The reaction [Cl]* + Ru(EtCp)2 → EtCp* + [Cl]Ru(EtCp) (Ru(EtCp)2 = bis(ethylcyclopentadienyl)ruthenium) at a full inhibitor layer of trichloro(propyl)silane (bound by Si(nPr)Cl3 → SiC3H7Cl2* + Cl*; 1.7 per nm²), less one molecule per cell, on clean TiN (100) facet (A = 1.78 nm², P = 10 Pa) was studied in transition-state theory on optB88-vdW//r2SCAN+rVV10 (remark: not checked against measurements; no saddle was found; the products lie above the transition state; with estimated vibrations), where its log10 of the reactive sticking probability at 250 °C equals -27.4.